Calculated properties

At the r2SCAN+rVV10//rev-vdW-DF2 level, NH3 adsorbed on Mo(110) precovered with 1.7 (CH3)3CN per nm² (1.75 nm² cell) (remark: the same calculation in rev-vdW-DF2 missed its lab check on clean surfaces) shows a chemisorption or physisorption energy (negative if bound) of -1.10 eV.

According to r2SCAN+rVV10, SiH4 adsorbed on the clean Al(111) surface (coverage 0.91 × 10¹⁴ cm⁻², molecular state) (remark: this method missed its lab check) has an E_slab+ads − E_slab − E_ads,free of -0.19 eV.

According to rev-vdW-DF2//r2SCAN+rVV10, AlMe3 adsorbed on 4H-SiC(0001), with one OH on each top Si atom (coverage 1.02 × 10¹⁴ cm⁻², molecular state) (remark: not checked against measurements; an idealized termination; counts from the monomer, though the vapour can be largely dimers) has an E_slab+ads − E_slab − E_ads,free of -0.64 eV.

At the rev-vdW-DF2 level, Pt(MeCp)Me3 adsorbed on bare RuAl(110) (coverage 1.00 × 10¹⁴ cm⁻², molecular state) (remark: the same calculation in r2SCAN+rVV10 missed its lab check; partly dissociated, with a bond stretched by over 18%; at best metastable, as a reacted form is lower in r2SCAN+rVV10) shows an E_slab+ads − E_slab − E_ads,free of -2.12 eV.

According to r2SCAN+rVV10, SiHMe3 adsorbed on amorphous InGaZnO4 with 6.9 OH per nm² (coverage 0.86 per nm², intact) (remark: not checked against measurements; one small patch, and a learned potential made the glass; the surface is metastable, as it has a lower form) has an E_slab+ads − E_slab − E_ads,free of -0.59 eV.

At the HSE06-D3//r2SCAN+rVV10 level, Hf(OiPr)4 adsorbed on amorphous HfO2 with 6.7 OH per nm² (coverage 0.42 × 10¹⁴ cm⁻², molecular state) (remark: not checked against measurements; one small patch, and a learned potential made the glass; counts from the monomer, though the vapour can be largely dimers) shows an E_slab+ads − E_slab − E_ads,free of -3.48 eV.

According to ωB97M-V//r2SCAN+rVV10, AlCl3 on hydroxyl-covered wurtzite ZnO (10-10) with μ1-OH, bridging OH and H2O densities of 3.0, 3.0 and 3.0 nm⁻², respectively (coverage 0.75 × 10¹⁴ cm⁻², molecular state) (remark: not checked against measurements; counts from the monomer, though the vapour can be largely dimers; a bond of the surface opens) has an E_slab+ads − E_slab − E_ads,free of -2.72 eV.

According to optB88-vdW//rev-vdW-DF2, CH3C(CH2)CH3* on Al-terminated Al3Ti(110) (remark: the same calculation in rev-vdW-DF2 missed its lab check) has a chemisorption or physisorption energy (negative if bound) of -0.58 eV and a formation energy relative to CH4(g) and H2(g) of 2.69 eV.

According to vdW-DF2, MeSO3H adsorbed on bare Ru(0001) (coverage 0.99 × 10¹⁴ cm⁻², molecular state) (remark: the same calculation in r2SCAN+rVV10 missed its lab check; at best metastable, as a reacted form is lower in r2SCAN+rVV10) has an E_slab+ads − E_slab − E_ads,free of -0.57 eV.

According to vdW-DF2, atomic chlorine adsorbed on the clean (111) facet of Pt (coverage of 0.94 × 10¹⁴ cm⁻²) (remark: the same calculation in r2SCAN+rVV10 missed its lab check) has an E_slab+ads − E_slab − E_ads,free of -2.41 eV and an adsorption energy per half Cl2 molecule consumed, free Cl2 as reference of -1.27 eV.

According to rev-vdW-DF2//r2SCAN+rVV10, HF adsorbed on bare diamond(100), with symmetric dimers (2×1) (coverage 0.99 per nm², intact) (remark: the same calculation in r2SCAN+rVV10 missed its lab check) has an E_slab+ads − E_slab − E_ads,free of -0.18 eV.

At the optB88-vdW//rev-vdW-DF2 level, Cu(acac)2 adsorbed on Al-terminated θ-CuAl2(001) precovered with 1.6 CH3CH(CH2)CH3 per nm² (1.83 nm² cell, acac: acetylacetonate) (remark: the same calculation in rev-vdW-DF2 missed its lab check on clean surfaces; a bond is so stretched that an adsorbate may be little more than its pieces; the layer rearranges into a lower form than its reference; a pose with a barely broken bond is lower; an adsorbed state may be short-lived; it may split as it lands) shows a chemisorption or physisorption energy (negative if bound) of -4.75 eV.

According to HSE06-D3//r2SCAN+rVV10, Ta(NMe2)5 adsorbed on fluorinated α-Al2O3(0001), with 15.3 bridging F per nm² (coverage 0.73 per nm², intact) (remark: not checked against measurements) has an E_slab+ads − E_slab − E_ads,free of -0.80 eV.

According to RPBE//rev-vdW-DF2, adsorbed Cl atom on Ni(111) (remark: the same calculation in rev-vdW-DF2 missed its lab check) has a chemisorption or physisorption energy (negative if bound) of -3.05 eV and a formation energy relative to HCl(g) and H2(g) of -0.84 eV.

At the rev-vdW-DF2 level, MeSH adsorbed on bare Cu(111) (coverage 1.14 × 10¹⁴ cm⁻², molecular state) (remark: the same calculation in r2SCAN+rVV10 missed its lab check) shows an E_slab+ads − E_slab − E_ads,free of -0.71 eV.

According to RPBE-D3//r2SCAN+rVV10, Mo(NtBu)2(NMe2)2 adsorbed on amorphous SiO2 with 4.1 OH per nm² (coverage 0.34 × 10¹⁴ cm⁻², molecular state) (remark: the same calculation in r2SCAN+rVV10 missed its lab check; one small patch, and a learned potential made the glass; the surface is metastable, as it has a lower form; at best metastable, as a reacted form is lower in r2SCAN+rVV10) has an E_slab+ads − E_slab − E_ads,free of -1.33 eV.